Simulation summary

H$_{2}$O/α-cristobalite SiO$_{2}$(101) with 4.9 F nm⁻², undissociated, 0.61 molecules/nm²
functional: r2SCAN+rVV10
substrate deformation energy E$_{def}$,sub: 0.05 eV
adsorbate distortion energy: 0.01 eV
interaction energy between the distorted adsorbate and distorted surface: -0.41 eV
E$_{ads}$,nl (nonlocal dispersion part of the adsorption energy): -0.10 eV
ZPE change on adsorption: 0.06 eV
highest harmonic ν̃ of the adsorbate: 3885 cm-1

thiophene adsorbed on fluorinated monoclinic HfO2(-111), with 18.3 F per nm², undissociated, 0.76 molecules/nm²
functional: r2SCAN+rVV10
remark: the surface is metastable, as it has a lower form; a bond of the surface opens
substrate deformation energy E$_{def}$,sub: 0.21 eV
adsorbate distortion energy: 0.01 eV
interaction energy between the distorted adsorbate and distorted surface: -0.85 eV
E$_{ads}$,nl (nonlocal dispersion part of the adsorption energy): -0.36 eV

SiH2Cl2 adsorbed on bare Si(100), with buckled dimers (p(2×2)), coverage 0.85 per nm², intact
functional: r2SCAN+rVV10
remark: at best metastable, as a reacted form is lower in r2SCAN+rVV10
substrate deformation energy E$_{def}$,sub: 0.05 eV
adsorbate distortion energy: 0.04 eV
interaction energy between the distorted adsorbate and distorted surface: -0.56 eV
E$_{ads}$,nl (nonlocal dispersion part of the adsorption energy): -0.25 eV
ZPE change on adsorption: 0.01 eV
highest harmonic ν̃ of the adsorbate: 2307 cm-1

atomic Cl adsorbed on TiN(111), with a full layer of O in the places of the next N, areal density of adsorbates: 1.08 nm⁻²
functional: r2SCAN+rVV10
remark: an idealized termination; a bond of the surface opens
substrate deformation energy E$_{def}$,sub: 1.65 eV
interaction energy between the distorted adsorbate and distorted surface: -5.18 eV
E$_{ads}$,nl (nonlocal dispersion part of the adsorption energy): 0.00 eV
ZPE change on adsorption: 0.03 eV
highest harmonic ν̃ of the adsorbate: 498 cm-1

TaF$_{5}$ on H-covered Ru(0001) (θ_H = 1 ML, fcc hollows), undissociated, 0.99 molecules/nm²
functional: r2SCAN+rVV10
substrate deformation energy E$_{def}$,sub: 0.01 eV
adsorbate distortion energy: 0.16 eV
interaction energy between the distorted adsorbate and distorted surface: -0.60 eV
E$_{ads}$,nl (nonlocal dispersion part of the adsorption energy): -0.35 eV
ZPE change on adsorption: 0.01 eV
highest harmonic ν̃ of the adsorbate: 732 cm-1

atomic O adsorbed on fluorinated α-Al2O3(0001), with 5.1 terminal F and 5.1 bridging F per nm², areal density of adsorbates: 0.73 nm⁻²
functional: r2SCAN+rVV10
remark: a bond of the surface opens
substrate deformation energy E$_{def}$,sub: 2.09 eV
interaction energy between the distorted adsorbate and distorted surface: -3.42 eV
E$_{ads}$,nl (nonlocal dispersion part of the adsorption energy): -0.10 eV
ZPE change on adsorption: 0.09 eV
highest harmonic ν̃ of the adsorbate: 982 cm-1

BH3 adsorbed on bare Cu(111), coverage 1.14 per nm², intact
functional: r2SCAN+rVV10
substrate deformation energy E$_{def}$,sub: 0.07 eV
adsorbate distortion energy: 0.73 eV
interaction energy between the distorted adsorbate and distorted surface: -2.49 eV
E$_{ads}$,nl (nonlocal dispersion part of the adsorption energy): -0.19 eV
ZPE change on adsorption: 0.04 eV
highest harmonic ν̃ of the adsorbate: 2266 cm-1

AlMe2(OiPr) adsorbed on Si0.5Ge0.5(100)-(2×1), with one Cl on each dimer atom, undissociated, 0.82 molecules/nm²
functional: r2SCAN+rVV10
remark: one random arrangement of the alloy; at best metastable, as a reacted form is lower in r2SCAN+rVV10
substrate deformation energy E$_{def}$,sub: 0.01 eV
adsorbate distortion energy: 0.06 eV
interaction energy between the distorted adsorbate and distorted surface: -0.58 eV
E$_{ads}$,nl (nonlocal dispersion part of the adsorption energy): -0.34 eV